DFT results

Task: estimate the r²SCAN+U, fully quasi-harmonic result for MnB₂O₄ [I4̄, tetragonal].
Answer: average linear thermal expansivity at T = 300 K from a full QHA calculation with r2SCAN+U 4.7 ppm/K

Q: What does r²SCAN+U+rVV10, fully quasi-harmonic give for MnNiRb₂Cl₆ [P4/mmm, tetragonal]?
A: The average linear thermal expansivity at T = 300 K from a full QHA calculation with r2SCAN+U is 26.3 ppm/K.

Task: estimate the r²SCAN+U result for MgCr2O4 [Fd-3m].
Answer: average linear thermal expansivity at T = 300 K from a full QHA calculation with r2SCAN+U 4.8 ppm/K and fraction of the positive thermal expansion offset by modes with negative Grüneisen parameters at 300 K (r2SCAN+U) 7 %
Measurements on it find a linear thermal expansion coefficient of 7.2 10⁻⁶/K (spinel, listed for 800 °C).